{"compound": "W₂Mo₂Al₃Pt", "space_group": "Cmm2, #35", "method": "DFT-HSE06", "density of states within about 0.2 eV of the Fermi level [states/eV per atom]": 0.418}
{"compound": "Ta₃HfW₂", "space_group": "P4/mmm, #123", "method": "DFT-HSE06", "lowest optical phonon at the zone centre (negative if imaginary) [cm⁻¹]": 45.21}